Computed values

Q: What does r²SCAN+U+rVV10 give for Tl6MnCl8 [Fm-3m]?
A: The mean spins with what they induce (Mn) is 5 μB.

Q: What does r²SCAN+rVV10 give for C22H24CuN6O10 [P-1]?
A: The mean spins with what they induce (Cu) is 1 μB.

Task: estimate the r²SCAN result for Ra2CdRuO6 [Fm-3m] (remark: With all its spins parallel, the crystal lies 3.7 meV per spin above this order in r2SCAN, which is far more than in the model. So its spins don't follow the model, and none of these values can be relied on).
Answer: mean spins with what they induce (Ru) 1.93 μB

Task: estimate the r²SCAN+U result for SrCaMnNbO6 [I-4m2] (remark: Some of its fitted couplings may be false, so none of these values can be relied on).
Answer: mean spins with what they induce (Mn) 4 μB

Task: estimate the r²SCAN result for MoPd12Ga3 [P4/mmm].
Answer: mean spins with what they induce (Mo) 0.54 μB

Task: estimate the r²SCAN result for alpha-Gd2NCl3.
Answer: mean spins with what they induce (Gd) 7 μB

Q: What does r²SCAN give for pyrochlore Nd2Tc2O7?
A: The mean spins with what they induce (Tc) is 2.81 μB.

Task: estimate the r²SCAN+rVV10 result for Cs2RuO3 [P-62c].
Answer: mean spins with what they induce (Ru) 2 μB